Computed values

crystal & space group & functional & calculated band gap [eV] \\
\hline
cobalt sulfide Co$_{3}$S$_{4}$ & C2/m, monoclinic & HSE & 0.0 \\
Ag6BiCl12 & R-3 & HSE & 0.2 \\
BaMg4Ag2Zn & R-3m & r²SCAN & 0.0 \\
potassium copper chloride K$_{3}$Cu$_{2}$Cl$_{9}$ & P$\bar{3}$m1, trigonal & HSE & 1.2 \\